Calculated properties

At the PET-OMat-S (machine-learned potential) level, MnFe2CoNi2 in P2/m (remark: without LO-TO splitting) shows a highest optical phonon frequency at Γ of 282 1/cm. According to DFT-PBEsol, NbWSi4 in C2/m (remark: without LO-TO splitting) has a highest optical phonon frequency at Γ of 398 1/cm.